Compound & Symmetry & System & Theory & Principal ¹⁷O hyperfine value (smallest in size) [MHz] & Principal ¹⁷O hyperfine value (middle in size) [MHz] & Principal ¹⁷O hyperfine value (largest in size) [MHz] & Core-polarization part of the isotropic ¹⁷O hyperfine coupling [MHz] \\
\hline
MgO (magnesium oxide) & Fm-3m & Ni_Mg, charge 0, spin 1, about Oh symmetry, nucleus: O with 5 Mg at 2.10 Å and 1 Ni at 2.11 Å, 2.11 Å from the atom with the most spin, mean of 6 alike & HSE06 hybrid DFT & -12.9 & -12.9 & -27.4 & 3.00 \\